First-principles data

The step along [1-10] on the (110) surface of WSi2 (C11b structure, unreconstructed, one layer high, from the vicinal (3 3 -2) surface with terraces 11.7 Å wide, third lowest-energy edge termination in PBEsol at midway chemical potentials, whose least coordinated atom is W with 5 neighbours, with 1 fewer Si atom per period than the crystal and its terraces would have) was studied in RPBE on rescaled PBEsol geometries (remark: such dipoles came out smaller than the few measured ones), where its step dipole moment per period (positive if it lowers the work function) equals 0.396 D.

Within PBEsol ΔSCF on r2SCAN+rVV10 geometries, a C atom (in C2H3O2; bonded to 2 O and C) of reacted acetic acid (split into C2H3O2 (on Hf) and H (on O)) on hydroxylated (-111) surface of monoclinic HfO2 (2.3 terminal OH/nm², 2.3 bridging OH/nm², 2.3 H2O/nm²) (surface concentration Γ = 0.76 nm⁻²) (remark: not checked against measurements; other products may be lower; less sure, as electrons probably drifted into a level that the hole pulls down) is found to have a core-level C 1s binding-energy shift (relative to C bonded to 2 O and C in gaseous AcOH) of -1.76 eV.

Within HSE06 on r2SCAN geometries, an O atom (bonded to 1 In and 3 Zn at 2.00 to 2.15 Å) in amorphous multicomponent oxide with In, Ga and Zn cations in a mole ratio of 1:1:4 (defect-free, melt-quenched sample 2) (remark: such values missed their lab check; a learned potential made the glass; the sign means little, as η is near 1) is found to have a quadrupole coupling C_Q of ¹⁷O of 2.34 MHz.

silicon interstitial in amorphous Ti47N33O20 (geometry-optimized from the largest cavities, site average) was studied in r2SCAN meta-GGA (remark: a learned potential made the glass), where its Bader charge of Si (at the easiest hop's saddle) equals 1.55 e, its Bader volume of Si (at the easiest hop's saddle) equals 11.2 Å³, its magnetic moment of Si (at the easiest hop's saddle) equals 0.0 μB and its distance from Si to its nearest atom (at the easiest hop's saddle) equals 1.76 Å.

A C atom (bonded to 2 H, O and C) of intact adsorbed EtOH on Ru(0001), with a quarter layer of O in hcp hollows (2×2) (coverage 0.99 per nm²) was studied in PBEsol ΔSCF on r2SCAN+rVV10 geometries (remark: not checked against measurements), where its core-level C 1s binding-energy shift (relative to C bonded to 2 H, O and C in gaseous EtOH, after adding the adsorbate-free surface's work function) equals -0.74 eV.

Within HSE06 ΔSCF on r2SCAN geometries, Mg on Zn's site in InGaZnO4 [P2/m] (Ga and Zn ordered in rows, charge 0, atom: Zn with 5 O at 1.97 to 2.36 Å, 3.2 Å from the defect) (remark: such values missed their lab check, which had only other elements) is found to have a core-level Zn 2p binding-energy shift (relative to the perfect crystal) of 0.05 eV.

A Zn atom (bonded to 4 O; 2.60 Å from the defect) at interstitial H (charge -1; as H on metal; nearest metals Zn at 1.6 Å, Zn at 1.8 Å, Zn at 2.6 Å, Ga at 2.9 Å and Zn at 3.2 Å) in amorphous Ga-Zn oxide (Ga:Zn = 1:5) was studied in r2SCAN meta-GGA (remark: such values missed their lab check; a learned potential made the glass; usually not the lowest form at this charge), where its quadrupole coupling C_Q of ⁶⁷Zn equals 23.7 MHz and its field-gradient asymmetry η equals 0.56.

Within RPBE//rev-vdW-DF2, HCOO adsorbed on the Rh(111) surface precovered with 4.0 × 10^14 C atoms/cm² (slab cell with a surface area of 1.01 nm²) (remark: the same calculation in rev-vdW-DF2 missed its lab check on clean surfaces) is found to have a formation energy (against H2O(g), CH4(g) and H2(g)) of 2.29 eV and a change in adsorption energy from the clean surface (positive if weaker) of 0.29 eV.